Simulation summary

LiZnBO3 (space group Cc)
functional: r2SCAN
crystal density: 3.60 g cm⁻³
energy relative to the most stable decomposition products: -1 meV/atom
atomisation energy per atom: 5.22 eV/atom

Pb5Cd4Mg3 (space group P4/mmm, #123)
functional: r2SCAN
crystal density: 8.52 g cm⁻³
energy relative to the most stable decomposition products: 39 meV/atom
atomisation energy per atom: 1.98 eV/atom
DOS at EF: 0.38 per eV per atom

W5B4 (space group P-4m2, #115)
functional: r2SCAN
crystal density: 16.19 g cm⁻³
energy relative to the most stable decomposition products: 16 meV/atom
atomisation energy per atom: 7.50 eV/atom
DOS at EF: 0.33 per eV per atom

AuLiCl2 (space group Ibam, #72)
functional: r²SCAN+rVV10
crystal density: 5.26 g cm⁻³
energy relative to the most stable decomposition products: 56 meV/atom
atomisation energy per atom: 3.19 eV/atom

CdMn3N (space group Pm-3m, #221)
functional: r2SCAN
crystal density: 7.28 g cm⁻³
energy relative to the most stable decomposition products: 5 meV/atom
atomisation energy per atom: 3.41 eV/atom
DOS at EF: 0.36 per eV per atom

Fe4LaSi3O12 (space group R-3, #148)
functional: r²SCAN+U
crystal density: 5.63 g cm⁻³
energy relative to the most stable decomposition products: 169 meV/atom

copper ferrite (CuFe2O4) (space group I-4, #82)
functional: r2SCAN
crystal density: 4.36 g cm⁻³
energy relative to the most stable decomposition products: 152 meV/atom
atomisation energy per atom: 4.78 eV/atom
experiment: CuFe2O4 (spinel): density 5.42 g/cm³ (293 K)

cesium auride (CsAu) (space group P2_13, #198)
functional: r2SCAN
crystal density: 6.71 g cm⁻³
energy relative to the most stable decomposition products: 79 meV/atom
atomisation energy per atom: 2.34 eV/atom
experiment: CsAu (CsCl type, Pm-3m): density 7.065 g/cm³

YSb3F12 (space group Cm, #8)
functional: r²SCAN+D3
crystal density: 4.66 g cm⁻³
energy relative to the most stable decomposition products: 50 meV/atom

Mg2Ba (space group I4_1/amd, #141)
functional: PBE
crystal density: 2.65 g cm⁻³
energy relative to the most stable decomposition products: 122 meV/atom
atomisation energy per atom: 1.60 eV/atom
DOS at EF: 0.99 per eV per atom

RhThSi (space group I4_1md, #109)
functional: r2SCAN
crystal density: 9.64 g cm⁻³
energy relative to the most stable decomposition products: 15 meV/atom
atomisation energy per atom: 6.40 eV/atom
DOS at EF: 0.64 per eV per atom

PtNi2Fe (space group I4/mmm, #139)
functional: r²SCAN+rVV10
crystal density: 12.63 g cm⁻³
energy relative to the most stable decomposition products: 51 meV/atom
atomisation energy per atom: 5.40 eV/atom
DOS at EF: 0.87 per eV per atom